1. Pb2ZrSnO6 [P4/mmm, no. 123]: PBE electron effective mass m* 0.28 mₑ
2. CdZn3Te4 [P-43m, no. 215]: PBEsol electron effective mass m* 0.08 mₑ
3. NbBr5 [I4/m, no. 87]: PBE+D3(BJ) electron effective mass m* 0.97 mₑ
4. GaAlO3 [Cm, no. 8]: PBE electron effective mass m* 0.31 mₑ
5. KLuS2 [R-3m]: LDA (VWN)+SOC electron effective mass m* 0.49 mₑ
6. Ir2ClBr5 [Amm2, no. 38]: PBE (remark: doubtful) electron effective mass m* 1.33 mₑ
7. ScInO3 [R3c], at 6 GPa: AM05 electron effective mass m* 0.40 mₑ
8. Al3PAs2 [Imm2, no. 44], lattice fixed to that of Ga3PAs2: LDA (remark: doubtful) electron effective mass m* 0.33 mₑ
9. Ba2ZrTiO6 [P4/mmm, no. 123]: PBEsol electron effective mass m* 0.58 mₑ
10. Cd2Zn4S3Te3 [Cm, no. 8]: r²SCAN+D3(BJ)-ATM electron effective mass m* 0.14 mₑ
11. h-BN, -1% equibiaxial strain in (0001): GLLB-SC electron effective mass m* 0.67 mₑ
12. 2H-WS2 [P63/mmc], +3% biaxial strain in the (0001) plane, other dimensions held: r²SCAN+rVV10 electron effective mass m* 0.40 mₑ